When an In atom (bonded to 3 O at 2.00 to 2.27 Å and 1 N at 2.09 Å; bonded to the added N; 0.1 Å into the amorphous SiO2 from the interface) at an O vacancy with added N (charge -1; 1.3 Å into the amorphous InGaZnO4 from the interface) in a stack of amorphous SiO2 on amorphous InGaZnO4 is calculated with HSE06 ΔSCF (remark: atoms' shifts narrowly missed their lab check; one small model of the interface; includes this model's interface dipole), the In 3d core-level shift with respect to the mean binding energy in the interior of a-InGaZnO₄ without the defect is -0.49 eV.
When an In atom (neighbours O at 2.17, 2.18, 2.18, 2.20, 2.22 and 2.29 Å; nearest metal Zn at 3.15 Å) in amorphous indium zinc oxide with an atomic In:Zn ratio of 1:5 (melt-quench model no. 4, without defects) is calculated with HSE06 ΔSCF on r2SCAN geometries (remark: not checked against measurements; a learned potential made the glass), the EB(In 3d) − ⟨EB(In 3d, defect-free film)⟩ is -0.27 eV.
When an In atom (with a share of the trapped electrons; neighbours O at 2.03, 2.11 and 2.27 Å; nearest metal In at 2.73 Å; 4.74 Å from the defect) at interstitial H (charge -1; as a hydroxyl; nearest metals Ga at 2.4 Å, Ga at 2.6 Å, Ga at 2.6 Å, In at 2.7 Å and In at 3.4 Å) in amorphous indium gallium oxide with an atomic In:Ga ratio of 1:1 is calculated with r2SCAN ΔSCF (remark: not checked against measurements; a learned potential made the glass; metals trap two of the electrons, and in HSE06 such forms are almost never as stable as charge +1; without the cell's charged background, about 0.2 eV higher per unit of positive charge), the EB(In 3d) − ⟨EB(In 3d, defect-free film)⟩ is -0.48 eV.
When an In atom (with a share of the trapped electrons; neighbours O at 2.16, 2.20, 2.21 and 2.22 Å; nearest metal In at 2.88 Å; 1.73 Å from the defect) at an O vacancy (charge 0; the missing O was bonded to 3 In; nearest metals In at 1.6 Å, In at 1.7 Å, In at 2.0 Å and In at 3.8 Å) in amorphous In-Zn oxide (In:Zn = 5:1) is calculated with HSE06 ΔSCF on r2SCAN geometries (remark: not checked against measurements; a learned potential made the glass), the EB(In 3d) − ⟨EB(In 3d, defect-free film)⟩ is 0.40 eV.